Simulation summary

WC gives trigonal Be₂PbS₃ in P3̄m1 a DOS near EF (about ±0.2 eV) of 0.119 states/eV per atom.
HSE gives D022 NbPd₃ (biaxially strained by -1.5% in the (110) plane) a DOS near EF (about ±0.2 eV) of 0.324 states/eV per atom, an average electron speed at the Fermi level of 6.058 10⁵ m/s, a ΔE vs. the undeformed cell of 8.576 meV atom⁻¹ and a mean in-plane stress (negative in compression) of -6.143 GPa.
mBEEF gives tetragonal Sr₂Zn₃Al₄Si in P4̄m2 a DOS near EF (about ±0.2 eV) of 0.285 states/eV per atom.
MGGAC gives trigonal Mo₃S₄Se₂ in P3m1 a DOS near EF (about ±0.2 eV) of 0.424 states/eV per atom.
LDA (VWN) gives tetragonal FePt₂Cd in P4/mmm a DOS near EF (about ±0.2 eV) of 0.647 states/eV per atom, an average electron speed at the Fermi level of 4.424 10⁵ m/s, a near-EF spin polarization of -57.82 % and a largest single-site spin moment (m_max) of 2.987 Bohr magnetons.
r²SCAN gives YZrPd2Sb2 in P-3m1 a DOS near EF (about ±0.2 eV) of 0.531 states/eV per atom.
HSE12 predicts that NbCoPdSi2 in I-4m2 has a DOS near EF (about ±0.2 eV) of 0.140 states/eV per atom, a near-EF spin polarization of -9.34 % and a largest single-site spin moment (m_max) of 1.764 Bohr magnetons.
TM predicts that Nb2Mo3 in R-3m (at 4 GPa) has a DOS near EF (about ±0.2 eV) of 0.566 states/eV per atom.
vdW-DF predicts that tetragonal Sc₄PtIr₃ in I4/mmm has a DOS near EF (about ±0.2 eV) of 0.377 states/eV per atom.
GGA-PBEsol gives V2Os in P-3m1 (on the lattice of Nb2Os) a DOS near EF (about ±0.2 eV) of 0.732 states/eV per atom.
HSEsol predicts that trigonal Pt₃Au₂Cu in P3̄m1 (uniaxial strain ∥ [11̄00]: -1.5%) has a DOS near EF (about ±0.2 eV) of 0.334 states/eV per atom, a ΔE vs. the undeformed cell of 2.864 meV atom⁻¹ and a uniaxial stress σ (positive in tension) of -4.054 GPa.
HSE gives monoclinic Ag₆Si in C2/m a DOS near EF (about ±0.2 eV) of 0.212 states/eV per atom.
TM predicts that orthorhombic Ti₂TaMo₃ in Cmmm has a DOS near EF (about ±0.2 eV) of 1.513 states/eV per atom.
HSE predicts that full-Heusler FeCo₂Ga (uniaxial strain ∥ [111]: +1.5%) has a DOS near EF (about ±0.2 eV) of 0.622 states/eV per atom, a near-EF spin polarization of -62.10 %, a largest single-site spin moment (m_max) of 3.266 Bohr magnetons, a ΔE vs. the undeformed cell of 2.145 meV atom⁻¹ and a uniaxial stress σ (positive in tension) of 3.646 GPa.
LDA+SOC predicts that CrSnO2 in P63/mmc has a DOS near EF (about ±0.2 eV) of 0.162 states/eV per atom, a largest single-site spin moment (m_max) of 2.791 Bohr magnetons and a largest orbital moment magnitude on any atom of 0.039 Bohr magnetons.
LDA predicts that tetragonal TaNbN in P4/nmm has a DOS near EF (about ±0.2 eV) of 0.540 states/eV per atom, a GH of 123.0 GPa, an E_VRH of 322.7 GPa, a second-order elastic constant C11 of 477.7 GPa, a second-order elastic constant C12 of 198.1 GPa and a second-order elastic constant C13 of 193.9 GPa.